Simulation summary

According to hybrid DFT (HSE06), MgHg2Zn2S5 in I-4m2 has a crystallographic density Dx of 5.221 g/cc, a mean nearest-neighbour distance of 2.432 Å, a lattice constant a of 3.994 Å, a lattice parameter c of 28.58 Å and an average nearest-neighbor distance at the 4-coordinate S site of 2.458 Å.
At the DFT-PBEsol level, As₂Cd in No. 164 shows a crystallographic density Dx of 6.827 g/cc, a mean nearest-neighbour distance of 2.692 Å, a lattice constant a of 3.723 Å, a lattice parameter c of 5.315 Å and an average nearest-neighbor distance at the 6-coordinate Cd site of 2.890 Å. Experimentally, As2Cd (tetragonal, I4122) has a density of 5.8 g/cm³.
At the hybrid DFT (HSE06) level, chalcopyrite BeSiN2 in I-42d shows a crystallographic density Dx of 3.269 g/cc, a mean nearest-neighbour distance of 1.745 Å, a lattice constant a of 4.041 Å, a lattice parameter c of 8.104 Å and an average nearest-neighbor distance at the 4-coordinate Be site of 1.763 Å. Experimentally, BeSiN2 (wurtzite, P63mc) has a density of 3.12 g/cm³ (pycnometric).
At the DFT (r2SCAN) level, Ga₃La₂Sr in No. 123 shows a crystallographic density Dx of 5.750 g/cc, a mean nearest-neighbour distance of 3.264 Å, a lattice constant a of 3.815 Å, a lattice parameter c of 11.40 Å and an average nearest-neighbor distance at the 8-coordinate Sr site of 3.376 Å.
At the DFT (r2SCAN) level, K2Li2SnTe4 in C222 shows a crystallographic density Dx of 3.779 g/cc, a mean nearest-neighbour distance of 2.980 Å, a lattice constant a of 6.547 Å, a b lattice parameter of 14.76 Å, a lattice parameter c of 6.559 Å and an average nearest-neighbor distance at the 4-coordinate Sn site of 2.754 Å.
At the DFT (r2SCAN) level, BaRuSb in No. 129 shows a crystallographic density Dx of 6.970 g/cc, a mean nearest-neighbour distance of 2.907 Å, a lattice constant a of 4.561 Å, a lattice parameter c of 8.249 Å and an average nearest-neighbor distance at the 4-coordinate Sb site of 2.644 Å.
At the DFT-PBEsol level, CaMn2NAs in Cmcm (remark: not the ground state) shows a crystallographic density Dx of 5.949 g/cc, a mean nearest-neighbour distance of 2.042 Å, a lattice constant a of 3.648 Å, a b lattice parameter of 10.46 Å, a lattice parameter c of 6.988 Å and an average bond length from As to its 6 closest atoms of 2.390 Å.
According to DFT (r2SCAN), Ag₄CuPd in No. 47 has a crystallographic density Dx of 10.46 g/cc, a mean nearest-neighbour distance of 2.779 Å, a lattice constant a of 2.851 Å, a b lattice parameter of 3.901 Å, a lattice parameter c of 8.581 Å and an average nearest-neighbor distance at the 12-coordinate Cu site of 2.799 Å.
At the r2SCAN+D3(BJ) level, Br₅CaITh in No. 1 shows a crystallographic density Dx of 4.434 g/cc, a mean nearest-neighbour distance of 2.875 Å, a lattice constant a of 7.049 Å, a b lattice parameter of 7.100 Å, a lattice parameter c of 7.139 Å and an average bond length from I to its 2 closest atoms of 3.093 Å.
According to hybrid DFT (HSE06), Ba₂O₆SnZr in No. 225 has a crystallographic density Dx of 6.725 g/cc, a mean nearest-neighbour distance of 2.243 Å, a lattice constant a of 8.308 Å, an average bond length from Zr to its 6 closest atoms of 2.087 Å and an average bond length from Sn to its 6 closest atoms of 2.067 Å.
According to DFT (r2SCAN), Ti2HfRh3 in P4/mmm has a crystallographic density Dx of 10.39 g/cc, a mean nearest-neighbour distance of 2.671 Å, a lattice constant a of 3.030 Å, a lattice parameter c of 10.14 Å and an average nearest-neighbor distance at the 12-coordinate Hf site of 2.950 Å.
According to r2SCAN+D3(BJ), S₂SnTe₂V in No. 156 has a crystallographic density Dx of 5.474 g/cc, a mean nearest-neighbour distance of 2.642 Å, a lattice constant a of 3.654 Å, a lattice parameter c of 12.83 Å and an average nearest-neighbor distance at the 6-coordinate V site of 2.715 Å.
At the DFT (r2SCAN) level, AlAs₆In₅ in No. 146 shows a crystallographic density Dx of 5.299 g/cc, a mean nearest-neighbour distance of 2.564 Å, a lattice constant a of 7.371 Å, a lattice parameter c of 20.99 Å and an average distance from the As site to the atoms in its nearest-neighbour shell of 2.589 Å.
At the DFT-PBEsol level, AgInMnSe₃ in No. 1 shows a crystallographic density Dx of 5.504 g/cc, a mean nearest-neighbour distance of 2.505 Å, a lattice constant a of 4.169 Å, a b lattice parameter of 5.934 Å, a lattice parameter c of 7.233 Å and an average nearest-neighbor distance at the 4-coordinate Se site of 2.564 Å.
At the DFT (r2SCAN) level, TiPdCuAu in I-4m2 shows a crystallographic density Dx of 11.63 g/cc, a mean nearest-neighbour distance of 2.711 Å, a lattice constant a of 3.834 Å, a lattice parameter c of 8.059 Å and an average nearest-neighbor distance at the 12-coordinate Cu site of 2.758 Å.
According to hybrid DFT (HSE06), corderoite (Hg3S2Cl2) in I213 has a crystallographic density Dx of 6.446 g/cc, a mean nearest-neighbour distance of 2.559 Å, a lattice constant a of 9.123 Å and an average nearest-neighbor distance at the 3-coordinate S site of 2.414 Å. Experiment gives it a density of 6.8 g/cm³ (single crystal) and a = 8.949 Å (α, cubic).
At the DFT (r2SCAN) level, VW₂Zr in No. 123 shows a crystallographic density Dx of 12.75 g/cc, a mean nearest-neighbour distance of 2.730 Å, a lattice constant a of 3.153 Å, a lattice parameter c of 6.678 Å and an average nearest-neighbor distance at the 8-coordinate Zr site of 2.911 Å.
According to DFT (r2SCAN), Cl₆In₂NaY in No. 146 has a crystallographic density Dx of 3.109 g/cc, a mean nearest-neighbour distance of 2.756 Å, a lattice constant a of 7.498 Å, a lattice parameter c of 18.24 Å and an average nearest-neighbor distance at the 6-coordinate Y site of 2.638 Å.
According to DFT (r2SCAN), Ba₃Ga₂O₉W in No. 164 has a crystallographic density Dx of 7.533 g/cc, a mean nearest-neighbour distance of 2.107 Å, a lattice constant a of 5.669 Å, a lattice parameter c of 6.963 Å and an average nearest-neighbor distance at the 6-coordinate Ga site of 2.046 Å.
According to DFT-PBEsol, Au₄RhRu₃ in No. 21 has a crystallographic density Dx of 16.47 g/cc, a mean nearest-neighbour distance of 2.750 Å, a lattice constant a of 5.525 Å, a b lattice parameter of 7.884 Å, a lattice parameter c of 5.529 Å and an average bond length from Rh to its 12 closest atoms of 2.775 Å.
At the DFT (r2SCAN) level, Al₃Au₂Sr in No. 191 shows a crystallographic density Dx of 7.812 g/cc, a mean nearest-neighbour distance of 2.795 Å, a lattice constant a of 5.673 Å, a lattice parameter c of 4.290 Å and an average nearest-neighbor distance at the 6-coordinate Au site of 2.699 Å.
According to DFT (r2SCAN), CdMgTe₃Zn in No. 8 has a crystallographic density Dx of 4.990 g/cc, a mean nearest-neighbour distance of 2.708 Å, a lattice constant a of 14.96 Å, a b lattice parameter of 4.496 Å, a lattice parameter c of 6.399 Å and a β angle of the conventional unit cell of 115.3 degrees.
At the DFT (r2SCAN) level, KBrI2 in P63/mmc shows a crystallographic density Dx of 2.661 g/cc, a mean nearest-neighbour distance of 2.960 Å, a lattice constant a of 5.629 Å, a lattice parameter c of 16.96 Å and an average distance from the I site to the atoms in its nearest-neighbour shell of 2.757 Å.
At the DFT-PBEsol level, InSb₂Sn in No. 65 shows a crystallographic density Dx of 7.089 g/cc, a mean nearest-neighbour distance of 3.006 Å, a lattice constant a of 6.012 Å, a b lattice parameter of 8.592 Å, a lattice parameter c of 4.326 Å and an average nearest-neighbor distance at the 6-coordinate In site of 3.032 Å.
According to DFT (r2SCAN), Cu₃Ru in No. 187 has a crystallographic density Dx of 9.911 g/cc, a mean nearest-neighbour distance of 2.547 Å, a lattice constant a of 2.582 Å, a lattice parameter c of 8.466 Å and an average nearest-neighbor distance at the 12-coordinate Ru site of 2.613 Å.
According to DFT (r2SCAN), CdCu₂O₃SeSi in No. 8 has a crystallographic density Dx of 5.873 g/cc, a mean nearest-neighbour distance of 1.899 Å, a lattice constant a of 7.042 Å, a b lattice parameter of 7.081 Å, a lattice parameter c of 5.522 Å and a β angle of the conventional unit cell of 125.9 degrees.
At the DFT (r2SCAN) level, CsLi5Bi2 in P3m1 shows a crystallographic density Dx of 4.207 g/cc, a mean nearest-neighbour distance of 2.892 Å, a lattice constant a of 4.860 Å, a lattice parameter c of 11.30 Å and an average distance from the Li site to the atoms in its nearest-neighbour shell of 3.040 Å.
According to DFT-PBEsol, BaFeO3 in Pm-3m (-0.75% biaxial strain in the (001) plane) has a crystallographic density Dx of 6.893 g/cc, a mean nearest-neighbour distance of 2.093 Å, a distance from oxygen to the closest atom in its first coordination shell of 1.928 Å, a d_max from O to its first coordination shell of 1.954 Å and an ε⊥ (normal to the (001) plane) of 0.629 %. In experiments on unstrained BaFeO3 (perovskite type), the density is 6.303 g/cm³ (X-ray cell volume).
According to DFT (r2SCAN), AgGaO₄Zn₂ in No. 121 has a crystallographic density Dx of 6.107 g/cc, a mean nearest-neighbour distance of 1.947 Å, a lattice constant a of 4.848 Å, a lattice parameter c of 8.617 Å and an average nearest-neighbor distance at the 4-coordinate Ga site of 1.855 Å.
According to DFT (r2SCAN), BLaNRh in No. 129 has a crystallographic density Dx of 7.870 g/cc, a mean nearest-neighbour distance of 1.911 Å, a lattice constant a of 3.881 Å, a lattice parameter c of 7.470 Å and an average nearest-neighbor distance at the 4-coordinate Rh site of 2.218 Å.
According to DFT (r2SCAN), Na₂O₂Pd in No. 166 has a crystallographic density Dx of 3.780 g/cc, a mean nearest-neighbour distance of 2.237 Å, a lattice constant a of 3.390 Å, a lattice parameter c of 24.42 Å and an average nearest-neighbor distance at the 6-coordinate Pd site of 2.185 Å. When Na2O2Pd (orthorhombic) is measured, the density is 4.6 g/cm³ (X-ray density, X-ray diffraction).
According to DFT (r2SCAN), BaGa₂NiRh in No. 119 has a crystallographic density Dx of 7.035 g/cc, a mean nearest-neighbour distance of 2.617 Å, a lattice constant a of 4.186 Å, a lattice parameter c of 11.81 Å and an average nearest-neighbor distance at the 16-coordinate Ba site of 3.530 Å.